Calculated properties

PBEsol on HSE06 geometries gives an Al–H defect pair (Al_Zr–Hᵢ) in ordered Hf₀.₅Zr₀.₅O₂ [Pc] (polar orthorhombic phase, Hf and Zr in alternate (001) planes, charge +1, spin 1/2, about C1 symmetry, nucleus: O with 1 H at 0.98 Å, 1 Al at 1.93 Å, 1 Hf at 2.37 Å and 1 Zr at 2.61 Å, 2.76 Å from the atom with the most spin) (remark: a lower, rearranged state exists) a ¹⁷O isotropic hyperfine coupling constant of -3.92 MHz, a ¹⁷O dipolar hyperfine coupling T (A∥ = a_iso + 2T) of -4.55 MHz, a quadrupolar coupling constant χ of oxygen-17 of -4.45 MHz and a net unpaired spin inside the atomic Voronoi polyhedron of 0.025 electrons.

HISS gives a-In-Si-O (In:Si = 14:1) containing an H_i defect (152-atom sample no. 6, Fermi level at the conduction band minimum, against ½H2) (remark: a learned potential made the glass; not checked against measurements; the trap may ionise in a larger cell; includes a lasting rearrangement of the glass) a minimum formation energy across sites in the -1 charge state (O–H configuration with two electrons trapped nearby) of 0.38 eV.

r2SCAN on HSE06 geometries predicts that Os on Zr's site in monoclinic ZrO2 [P21/c] (charge 0, spin 1, about C1 symmetry, nucleus: Zr with 7 O at 2.04 to 2.31 Å, 3.41 Å from the atom with the most spin) (remark: hardly checked against measurements for such a metal; the isotropic part is numerically unsure by about 3 MHz; the isotropic part lacks core polarization; in a test radical the isotropic part was over 25% off the all-electron value) has a ⁹¹Zr Fermi contact term A_iso of -6.00 MHz.

r2SCAN with HSE06 band edges gives substitutional Bi on the In site (Bi_In) in ordered In₀.₂₅Al₀.₇₅As [P-43m] (an ordered alloy, with the pure elements as reservoirs) (remark: not checked against measurements) a formation energy for EF in the middle of the band gap of 2.16 eV and a thermodynamically stable charge state at EF = E_VBM + Eg/2 of 0.00 e.

DFT (r2SCAN) gives AlN (wurtzite), Ga content 4.17% and Gd content 4.17% of cation sites (stress-free, one quasi-random Al44Ga2Gd2N48 cell, single domain) (remark: not checked against measurements) a piezoelectric stress coefficient e33 of 1.45 C/m2, a piezoelectric stress coefficient e31 of -0.57 C/m2, a piezoelectric stress coefficient e15 of -0.33 C/m2 and an e31,f of -1.01 C/m2.

DFT (r2SCAN) gives Mg migration by the interstitial mechanism in TiSi2 [Cmcm] (axes a < c < b) a local magnetic moment on Mg in the transition state of 0 μ_B, a saddle-point relaxation volume of 29.0 Å³, a closest Mg-Si contact in the saddle-point configuration of 2.32 Å and a closest Mg-Ti contact in the saddle-point configuration of 2.56 Å.

LAK with a full core hole on r2SCAN geometries predicts that an O atom (neighbours Ga at 1.82 Å (which has 4 O), Zn at 1.94 Å (4 O), In at 2.08 Å (5 O)) in a-InGaZnO (In:Ga:Zn = 2:3:1) (defect-free, quenched sample 8, 1 eV broadening, energy scale calibrated to ZnO's measured peak) (remark: such values missed their lab check; a learned potential made the glass) has a X-ray absorption onset E_onset at the O K edge (0.25 Mb criterion) of 531.80 eV, an O K-edge absorption centroid position in the 528–548 eV window of 538.73 eV, an O K-edge NEXAFS peak position (1st of 4) of 533.7 eV, a photon energy of O K-edge absorption peak 2 of 4 of 535.4 eV, an O K-edge XANES peak position (peak 3 of 4) of 538.7 eV and an E_peak (O K-edge XAS, peak 4 of 4) of 545.2 eV.

hybrid DFT (HSE06) gives interstitial H near the interface of pseudomorphic Si on Si0.75Ge0.25(001) (2.7 Å into the Si0.75Ge0.25 from interface 1, bonded to 2 Si at charge +1, bonded to 1 Si at charge -1) (remark: one site in one model; this method missed its lab check) an effective correlation energy U for defect charge q = 0 of -0.30 eV.

DFT (LDA) gives a (101) superlattice of rutile TiO2 and GeO2 (3 and 1 cation planes in turn, stress-free, space group P21/c, the ideal rutile cell's axes) (remark: the same calculation in PBEsol on the r2SCAN+rVV10 structure missed its lab check) an aa component of the electronic dielectric tensor of 6.39, a high-frequency relative permittivity ε∞ in the b direction of 6.49 and an optical dielectric constant along the c axis of 7.47.

HISS predicts that substitutional Zn on the Si site (Zn_Si) in 4H-carborundum (on the hexagonal site of Si, net spin 1 μB at charge -1 and 0 μB at charge -2) (remark: such values missed their lab check) has a vertical optical emission energy, conduction band to defect, charge -1 before capture of 1.63 eV, a vertical electron photoionization energy of the defect in charge state -2 of 2.60 eV, a vertical PL energy, valence band hole captured by the defect at q = -2 of 1.08 eV and an E_abs for hole photoemission to the valence band from q = -1 (vertical) of 2.05 eV.

HSE06 + one-dimensional multiphonon theory predicts that Pt on Al's site in wurtzite AlN [P63mc] (net spin 1 μB at charge +2 and 2 μB at charge +1) (remark: from an extrapolated curve; other routes probably dominate; such values missed their lab check badly, and real capture can be far faster) has a hole-capture cross section of the +1 charge state at 300 K, direct multiphonon process of 1.7e-21 cm², a hole-capture cross section of the +1 charge state at 150 K, direct multiphonon process of 2.3e-22 cm², a hole-capture cross section of the +1 charge state at 450 K, direct multiphonon process of 4e-21 cm², a Cp (300 K, direct multiphonon capture, defect charge q = +1 before capture) of 1.6e-14 cm³/s and an Ea of the hole-capture cross-section σp(T) around 300 K (initial charge state q = +1) of 0.06 eV.

rev-vdW-DF2 predicts that the surface reaction BH₃_ads → BH₂_ads + H_ads on Mo(110) with 10.7 × 10¹⁴ cm⁻² of preadsorbed O (1.12 nm² cell) (remark: this method missed its lab check on clean surfaces' barriers; the layer rearranges into a higher form than its reference, and a lower one may exist; the layer rearranges into a lower form than its reference; the layer has a lower arrangement that the search missed) has an Ea,rev (from separately adsorbed products) of 0.32 eV.